Calculated properties

Q: What does transition-state theory on rev-vdW-DF2//r2SCAN+rVV10 give for the reaction [C2H2N3]* + MoO2Cl2 → Cl* + [C2H2N3]MoO2Cl* at a full inhibitor layer of 1,2,4-triazole (bound by triazole → C2H2N3* + ½ H2; 5.6 per nm²), less one molecule per cell, on TiN(100) (clean surface) (lateral cell area 1.78 nm², under 10 Pa of gas) (remark: not checked against measurements; with estimated vibrations)?
A: The Arrhenius activation energy of the surface reaction starting from the adsorbed state at 400 °C is 1.18 eV, the log10 of the rate constant from the adsorbed state in s⁻¹ at 400 °C is 4.4 and the log10 of the site-normalized forward reaction rate in s⁻¹ at 400 °C, treating the reaction as irreversible is -1.1.

Task: estimate the transition-state theory on HSE06-D3(BJ)//r2SCAN+rVV10 result for the reaction Mo(MeCp)(CO)2(NO) → Mo(MeCp)(CO)(NO)* + CO (Mo(MeCp)(CO)2(NO) = dicarbonyl(methylcyclopentadienyl)(nitrosyl)molybdenum) at a full inhibitor layer of bis(dimethylamino)dimethylsilane (bound by SiMe2(NMe2)2 + H* → SiC4H12N* + C2H7N; 1.8 per nm²), less one molecule per cell, on a-Al₂O₃ with a surface OH coverage of 7.2 per nm² (lateral cell area 1.11 nm², under 10 Pa of gas) (remark: not checked against measurements; an unconfirmed saddle; one patch of a glass that a learned potential made; the slab has a lower form; with estimated vibrations).
Answer: Arrhenius activation energy of the surface reaction starting from the adsorbed state at 250 °C 1.43 eV, log10 of the rate constant from the adsorbed state in s⁻¹ at 250 °C -0.7, log10 of the rate constant of the reverse reaction in s⁻¹ at 250 °C 4.3 and log10 of the reactive sticking coefficient at 250 °C -9.8

Q: What does transition-state theory on r2SCAN+rVV10 give for the reaction MoCl5 → MoCl4* + Cl* at a full inhibitor layer of 1-hexene (bound by BuCHCH2 → C6H11* + ½ H2; 3.4 per nm²) on bare W(110) (1.48 nm² cell, gas at 10 Pa) (remark: not checked against measurements; from a constrained structure, not a true saddle; the adsorbed precursor is ionized, so this holds only at about one per cell; the inhibitors move aside, over an unknown barrier; the rate leaves out the wait in a deeper state, so may be far too fast; the top may be a constrained point on the way into the layer; with estimated vibrations)?
A: The Arrhenius activation energy of the surface reaction starting from the adsorbed state at 400 °C is 0.76 eV, the log10 of the frequency factor for reaction of the adsorbed molecule in s⁻¹ at 400 °C is 12.2 and the log10 of the rate constant from the adsorbed state in s⁻¹ at 400 °C is 6.4.

Task: estimate the transition-state theory on r2SCAN+rVV10 result for the reaction N-H* + Ru(EtCp)(NC4H4) → N-Ru(EtCp)* + pyrrole (Ru(EtCp)(NC4H4) = (ethylcyclopentadienyl)(pyrrolyl)ruthenium) on amorphous Si3N4 with 4.3 NH2 and 4.3 NH per nm² (1.16 nm² cell, gas at 10 Pa) (remark: this method missed its lab check on sticking probabilities; its edge-sharing tetrahedra may be unusually reactive; one patch of a glass that a learned potential made; the slab has a lower form).
Answer: Arrhenius activation energy of the surface reaction starting from the adsorbed state at 250 °C 1.13 eV, log10 of the frequency factor for reaction of the adsorbed molecule in s⁻¹ at 250 °C 12.2, log10 of the rate constant from the adsorbed state in s⁻¹ at 250 °C 1.4 and log10 of the reactive sticking coefficient at 250 °C -14.9

Task: estimate the transition-state theory on r2SCAN+rVV10 result for the reaction Mo(NMe2)4 → Mo(NMe2)3* + NMe2* (Mo(NMe2)4 = tetrakis(dimethylamido)molybdenum) on clean Mo(110) surface (lateral cell area 1.12 nm², under 10 Pa of gas) (remark: this method missed its lab check on sticking probabilities; a higher saddle may lie on the way; other bonds change too; the adsorbed molecule has a nearly broken bond).
Answer: Arrhenius activation energy of the surface reaction starting from the adsorbed state at 250 °C 0.05 eV, log10 of the frequency factor for reaction of the adsorbed molecule in s⁻¹ at 250 °C 13.0 and log10 of the rate constant from the adsorbed state in s⁻¹ at 250 °C 12.5

Task: estimate the transition-state theory on rev-vdW-DF2//r2SCAN+rVV10 result for the reaction C6H18NSi2* + H2O → SiMe3(NHSiMe3) + OH* at a full inhibitor layer of hexamethyldisilazane (bound by SiMe3(NHSiMe3) → Si2C6H18N* + ½ H2; 1.9 per nm²) on clean Ru(0001) surface (lateral cell area 1.57 nm², under 10 Pa of gas) (remark: r2SCAN+rVV10 missed its lab check on layers' densities and losses).
Answer: Arrhenius activation energy of the surface reaction starting from the adsorbed state at 250 °C 0.73 eV, log10 of the rate constant from the adsorbed state in s⁻¹ at 250 °C 6.4, log10 of the rate constant of the reverse reaction in s⁻¹ at 250 °C 6.6, Arrhenius activation energy of the gaseous product's desorption step, 250 °C 0.71 eV, log10[k_des(product) (s⁻¹)] at 250 °C 10.6 and log10 of the reactive sticking coefficient at 250 °C -6.8

Q: What does transition-state theory on r2SCAN+rVV10 give for the reaction [C5HF6O2]* + Ru(tmm)(CO)3 → [C5HF6O2]Ru(tmm)(CO)2* + CO (Ru(tmm)(CO)3 = tricarbonyl(trimethylenemethane)ruthenium) at a full inhibitor layer of hexafluoroacetylacetone (enol) (bound by Hhfac → C5HO2F6* + ½ H2; 2.7 per nm²) on clean Cu(111) surface (lateral cell area 1.48 nm², under 10 Pa of gas) (remark: not checked against measurements; an unconfirmed saddle; with estimated vibrations)?
A: The Arrhenius activation energy of the surface reaction starting from the adsorbed state at 250 °C is 2.38 eV, the log10 of the frequency factor for reaction of the adsorbed molecule in s⁻¹ at 250 °C is 13.0, the log10 of the rate constant from the adsorbed state in s⁻¹ at 250 °C is -9.9, the log10 of the rate constant of the reverse reaction in s⁻¹ at 250 °C is 8.5 and the log10 of the reactive sticking coefficient at 250 °C is -24.1.

Q: What does transition-state theory on HSE06-D3(BJ)//r2SCAN+rVV10 give for the reaction Ru(C5H5)* + H2 → RuH* + CpH on amorphous SiO2 with 4.1 OH per nm², carrying the product of O-H* + RuCp2 → O-Ru(C5H5)* + CpH (1.45 nm² cell, gas at 10 Pa) (remark: not checked against measurements; a lower path may exist; a structure isn't fully relaxed; one patch of a glass that a learned potential made; the precursor's own reaction is doubtful; the slab has a lower form)?
A: The Arrhenius activation energy of the surface reaction starting from the adsorbed state at 250 °C is 1.45 eV, the log10 of the rate constant from the adsorbed state in s⁻¹ at 250 °C is -1.6, the log10 of the rate constant of the reverse reaction in s⁻¹ at 250 °C is 5.0 and the log10 of the site-normalized forward reaction rate in s⁻¹ at 250 °C, treating the reaction as irreversible is -8.9.

Q: What does transition-state theory on rev-vdW-DF2//r2SCAN+rVV10 give for the reaction [C4H9S]* + MoO2Cl2 → Cl* + [C4H9S]MoO2Cl at a full inhibitor layer of butanethiol (bound by BuSH → C4H9S* + H*; 0.8 per nm²) on unpassivated a-HfO₂ slab without adsorbates (lateral cell area 1.19 nm², under 10 Pa of gas) (remark: not checked against measurements; an unconfirmed saddle; one patch of a glass that a learned potential made; with estimated vibrations)?
A: The Arrhenius activation energy of the surface reaction starting from the adsorbed state at 400 °C is 1.25 eV, the log10 of the rate constant from the adsorbed state in s⁻¹ at 400 °C is 3.9 and the log10 of the reactive sticking coefficient at 400 °C is -0.2.